{"formula": "ZrFe4Si2", "sg": "Pnnm", "case": "(110) surface, slab: large", "xc": "learned potential, on a structure that it relaxed and DFT didn't", "COOH adsorption energy from a machine learning potential (structure relaxed with that potential, not DFT) [eV]": -1.93, "HCOO adsorption energy from a machine learning potential (structure relaxed with that potential, not DFT) [eV]": -3.29, "adsorption energy of COOH relative to that of HCOO from a machine-learned interatomic potential (geometry optimized with the potential, not with DFT) [eV]": 1.355}
{"formula": "CuGePSe", "sg": "R3m", "xc": "r2SCAN meta-GGA", "magnetic moment per atom [μB per atom]": 0.00}